compound  space group  method  birefringence  refractive index (RI)
vanadium dioxyfluoride  Cmm2  r²SCAN+U, of the electrons alone, at long wavelengths  0.838  2.021
BiB2S4  P4/nnc  r²SCAN, of the electrons alone, at long wavelengths  0.101  2.673